Simulation summary

| crystal | system | functional | remark | result |
|---|---|---|---|---|
| SnS₂ monolayer supported on a polar α-In₂Se₃-like Ga₂Se₃ monolayer | 1×1 stacked on 1×1, lattice mismatch accommodated by straining the polar layer, polarized away from SnS₂ with its sixfold-coordinated side in contact | HSE06-D3(BJ) on r2SCAN+rVV10 geometries | not checked against measurements | out-of-plane electrostatic potential difference Δφ, vacuum above minus below -1.432 V |
| Ti(CH₃)Cl₃* + Si* → Ti(CH₃)Cl₂* + SiCl* on the Si/Ti-terminated Ti₅Si₃(0001) surface | - | rev-vdW-DF2 | this method puts whole depositions too far uphill; the program warned about an electronic state | reaction energy relative to isolated adsorbed species, without coadsorbate interactions -0.44 eV |